GaAl3P2As2 in R3m by PBEsol -> mean electron effective mass 0.33 m_e
Rb5Cl4I in P4/mmm, on the lattice of Cs5Cl4I by PET-OMAD-S (machine-learned potential) (remark: without LO-TO splitting) -> highest zone-center phonon frequency 138 cm-1
Ge2SiN4 in I-42d, tetragonal by LDA -> mean electron effective mass 0.33 m_e
Al2GaInN4 in P-42m, tetragonal, at 7.5 GPa by MACE-MPA-0+D3(BJ) (machine-learned potential) (remark: without LO-TO splitting) -> highest zone-center phonon frequency 715 cm-1
Sr2TiNbO6 in P4/mmm by SevenNet-0 (machine-learned potential) -> bulk modulus 165 GPa
CuAg2TeS3Br in Cm by PBE -> mean electron effective mass 0.26 m_e
La2O3 in P-3m1, trigonal, -2.4% biaxial strain in the (10-10) plane by HSE06@PBE -> computed smallest direct gap 5.735 eV; vs lab value: La2O3 (C-form, Ia-3): optical gap 5.6 eV (film, onset of strong absorption, UV absorption edge)
CdCa2Ge in Fmmm, orthorhombic, +2% uniaxial strain along [001] by PBE -> lattice constant a 7.895 Å, lattice constant b 10.17 Å, lattice constant c 10.40 Å, density 4.220 g/cm³, mean distance to the nearest neighbour 3.191 Å, longest distance from Ge to its first shell of neighbours 3.327 Å
Sn3Si2GeO12 in P2, monoclinic, at 2.5 GPa by PBE -> mean electron effective mass 0.40 m_e
WTiHfN3 in P3m1, trigonal by PET-OMAD-S (machine-learned potential) -> formation energy -1.28 eV/atom
PtMoSe4 in C2/m, monoclinic by GFN1-xTB (tight binding) (remark: doubtful: it relaxed to a cell whose proportions differ from the given one's by over 8%; without LO-TO splitting) -> highest zone-center phonon frequency 207 cm-1
SnSSe, 2D sheet by PET-MAD-S 1.6 (machine-learned potential) (remark: without LO-TO splitting) -> highest zone-center phonon frequency 332 cm-1
Al2InYN4 in Pmmm, orthorhombic, at 5 GPa by GLLB-SC -> computed smallest direct gap 2.969 eV
BaSrZrPbO6 in Pmmm by MACE-MPA-0 (machine-learned potential) (remark: without LO-TO splitting) -> highest zone-center phonon frequency 699 cm-1
Na3As in Fm-3m, -1.5% uniaxial strain along [110] by PBEsol (remark: without LO-TO splitting) -> highest zone-center phonon frequency 184 cm-1
HgMn2Te3 in I-4m2, tetragonal by PBEsol (remark: not the ground state) -> largest spin moment on one atom 4.225 μB
cubic Co3O4, +1.5% uniaxial strain along [001] by PBE (remark: doubtful) -> density 6.161 g/cm³, mean distance to the nearest neighbour 1.893 Å, shortest distance from Co to its first shell of neighbours 1.878 Å, longest distance from Co to its first shell of neighbours 1.939 Å, mean transverse strain -0.676 %; vs lab value: unstrained Co3O4 (spinel, Fd-3m): density 6.07 g/cm³
CoPt2Fe in Pmmm by MACE-MPA-0 (machine-learned potential) -> bulk modulus 214 GPa
PbTiO2S in Amm2 by HSE03 -> computed band gap 1.92 eV
V2TaAsS6 in Cm by MACE-MPA-0 (machine-learned potential) (remark: doubtful: it includes the strain energy of another functional's geometry) -> formation energy -0.69 eV/atom
cubic SrF2 by HSE06 -> computed band gap 8.86 eV
GdCr4Al8 in I4/mmm by PBE+U -> net magnetic moment 0.00 μB/atom
AlInMgO4 in R3m, rhombohedral by PET-OMat-S (machine-learned potential) -> volume 11.5 Å³/atom
VCo4Ni3Al18 in Cm by PBE -> net magnetic moment 0.00 μB/atom
ordered Sn0.5Si0.5O2 in P63, hexagonal, -3% biaxial strain in the (0001) plane by HSE06 -> computed band gap 4.78 eV
KNaNiF4 in Fmm2, +2% biaxial strain in the (110) plane by r2SCAN -> volume 14.1 Å³/atom
AlRuAuNi in Pmmm, orthorhombic, at 9 GPa by PBEsol -> lattice constant a 3.947 Å, lattice constant b 3.194 Å, lattice constant c 4.089 Å, density 12.36 g/cm³, mean distance to the nearest neighbour 2.539 Å, mean distance from the Ni site to its 12 nearest neighbours 2.658 Å
Co2Pd3CrO6 in C2/m, monoclinic, -1.5% biaxial strain in the (001) plane by PET-OMat-S (machine-learned potential) -> volume 10.7 Å³/atom
Au2MnLi in Fm-3m, cubic, at 2 GPa by PBE -> computed band gap 0.00 eV
CdB4Ge in Pmmm, orthorhombic by PBEsol -> density of states within about 0.2 eV of the Fermi level 0.223 states/eV per atom
ordered CdS0.5Te0.5 in P3m1, trigonal by B3LYP -> computed smallest direct gap 1.106 eV
ordered Sn0.25Ge0.75C in R-3m, rhombohedral by PBE -> density 5.794 g/cm³, mean distance to the nearest neighbour 1.815 Å, lattice constant a 6.684 Å, lattice constant c 17.09 Å